Zr2GeO6 (space group P321) by r²SCAN => rigidity modulus 82 GPa, Young's modulus 216 GPa
KMn5Ge3 (space group Cmcm) by r²SCAN => rigidity modulus 37 GPa, Young's modulus 89 GPa
AcPt2As2 (space group Pnma) by r²SCAN => rigidity modulus 37 GPa, Young's modulus 100 GPa
PbSnI6 (space group P-3m1) by r2SCAN+rVV10 => rigidity modulus 4 GPa, Young's modulus 10 GPa
Sr3Pd4H11 (space group Fmm2) by r²SCAN => rigidity modulus 36 GPa, Young's modulus 93 GPa
Ni8AgBe3Si4 (space group Pm-3m) by r²SCAN => rigidity modulus 47.7 GPa, Young's modulus 133 GPa
ordered Rb0.75Na0.125Li0.125Si (space group P2_13), spin-restricted by r2SCAN+rVV10 => rigidity modulus 8.5 GPa, Young's modulus 22.2 GPa
GaAlSe3 (space group Cmc2_1) by r2SCAN+rVV10 => rigidity modulus 21 GPa, Young's modulus 54 GPa
Pb5Ti4O13 (space group Pmmn) by r2SCAN+rVV10 => rigidity modulus 42 GPa, Young's modulus 105 GPa
ordered W0.5Mo0.5SeS (space group Pmma) by r2SCAN+rVV10 => rigidity modulus 38 GPa, Young's modulus 92 GPa
LiCuO2 (space group C2/m) by r2SCAN+U+rVV10 => rigidity modulus 49 GPa, Young's modulus 123 GPa
SrGe3 (space group R-3m) by r2SCAN+rVV10 => rigidity modulus 38 GPa, Young's modulus 94 GPa
KH2S3 (space group P1) by r2SCAN+rVV10 => rigidity modulus 4 GPa, Young's modulus 11 GPa
WB2S4 (space group P3m1) by r2SCAN+rVV10 => rigidity modulus 45 GPa, Young's modulus 107 GPa
TaNiGa (space group F-43m) by r²SCAN => rigidity modulus 102 GPa, Young's modulus 257 GPa
Ti3Te2O12 (space group P321) by r²SCAN => rigidity modulus 57 GPa, Young's modulus 142 GPa